{"compound": "amorphous InGaZnO4 with a low mass density of 4.75 g cm⁻³", "system": "O atom (neighbours Zn at 1.94 Å (which has 4 O), In at 2.05 Å (4 O), In at 2.14 Å (5 O); 2.69 Å from the defect) at an O vacancy holding one H (charge +1; as H on metal; the missing O was bonded to 3 In; nearest metals In at 2.0 Å, In at 2.2 Å, In at 2.3 Å, Ga at 3.2 Å and Zn at 3.6 Å)", "method": "HSE06 on r²SCAN geometries", "remark": "such values missed their lab check; a learned potential made the glass", "¹⁷O C_Q [MHz]": 5.98, "ηQ": 0.41}